* 2H-S2Ta, nanosheet, 2-layer-thick film: WC average DOS within approximately ±0.2 eV of the Fermi level 0.740 states/eV per atom
* FeCoPtNi in P4mm, (110) surface, 5.5 Å film: r2SCAN meta-GGA average DOS within approximately ±0.2 eV of the Fermi level 0.728 states/eV per atom, spin polarization ratio near the Fermi energy -55.52 %, maximum atom-resolved spin moment 3.229 Bohr magnetons
* B27 BFe, (001)-oriented surface, thickness t = 4.0 Å: GGA-PBE average DOS within approximately ±0.2 eV of the Fermi level 0.388 states/eV per atom, spin polarization ratio near the Fermi energy -37.98 %, maximum atom-resolved spin moment 2.333 Bohr magnetons
* NTi, (11-20)-oriented film, film thickness ~7 Å: LDA (VWN) average DOS within approximately ±0.2 eV of the Fermi level 0.682 states/eV per atom, spin polarization ratio near the Fermi energy 1.76 %, maximum atom-resolved spin moment 0.128 Bohr magnetons
* CeLaTe6 in Amm2, sheet, 2 layers: PBE+D3(BJ) (remark: doubtful) average DOS within approximately ±0.2 eV of the Fermi level 0.693 states/eV per atom, spin polarization ratio near the Fermi energy 54.68 %
* CuFeOSe in P3m1, (11-20)-oriented surface, thickness t = 3.5 Å: revPBE (remark: not the ground state) average DOS within approximately ±0.2 eV of the Fermi level 0.888 states/eV per atom, spin polarization ratio near the Fermi energy -16.42 %, maximum atom-resolved spin moment 3.116 Bohr magnetons
* MoNbSe4 in Cm: DFT-LDA average DOS within approximately ±0.2 eV of the Fermi level 0.558 states/eV per atom
* CGe2Pb in P-6m2, (11-20)-oriented surface, thickness t = 7.9 Å: GGA-PBE average DOS within approximately ±0.2 eV of the Fermi level 0.364 states/eV per atom
* AgAl2Co in P4/mmm, (110)-oriented surface, thickness t = 8.1 Å: vdW-DF-C09 average DOS within approximately ±0.2 eV of the Fermi level 0.483 states/eV per atom, maximum atom-resolved spin moment 0.001 Bohr magnetons
* PtSi2Ti in P21/m, (010)-oriented surface, thickness t = 7.4 Å: GGA-PBEsol average DOS within approximately ±0.2 eV of the Fermi level 0.794 states/eV per atom
* SSeTi in P3m1, nanosheet, 2-layer-thick film: PBE+D3(BJ) average DOS within approximately ±0.2 eV of the Fermi level 0.241 states/eV per atom
* As2CCa2Y2 in P-6m2, (11-20)-oriented surface, thickness t = 10.4 Å: GGA-PBEsol (remark: doubtful) average DOS within approximately ±0.2 eV of the Fermi level 0.166 states/eV per atom
* CoNi2Si6 in I4/mmm: GGA-PBEsol average DOS within approximately ±0.2 eV of the Fermi level 0.160 states/eV per atom
* C2SiW in P63mc, (11-20)-oriented surface, thickness t = 7.7 Å: GGA-PBE average DOS within approximately ±0.2 eV of the Fermi level 0.480 states/eV per atom
* Nb, (110)-oriented surface, thickness t = 4.7 Å: revPBE average DOS within approximately ±0.2 eV of the Fermi level 1.398 states/eV per atom
* Ba2TiNbS6 in P-3m1, (10-10) surface, 5.8 Å film: GGA-PBEsol average DOS within approximately ±0.2 eV of the Fermi level 0.102 states/eV per atom